| Compound | Space group | System | Theory | Remark | Result |
|---|---|---|---|---|---|
| Sr8CuN4 | R-3m, No. 166 | - | PET-OMAD-S (machine-learned potential) | without LO-TO splitting | maximum zone-center phonon frequency (no LO-TO splitting) 387 cm⁻¹ |
| Sc2CrNi9 | P4/mmm, No. 123 | +1% uniaxial deformation along [001] | PBEsol+SOC | - | magnetic moment 0.1 μB/atom |
| PdPtZnTe6 | P312, No. 149 | - | DFT-PBEsol | - | theoretical E_gap 0.0 eV |
| Ni2AgS4 | P2/m | - | MACE-MPA-0 (machine-learned potential) | - | Voigt–Reuss–Hill shear modulus 19.51 GPa; Young's modulus E in the Hill approximation 54.03 GPa; VRH Poisson's ratio 0.385; aggregate compressional wave velocity VP 4.663 km/s; transverse elastic wave velocity in the polycrystal 2.020 km/s; Debye temperature ΘD from the average sound velocity 261.5 K |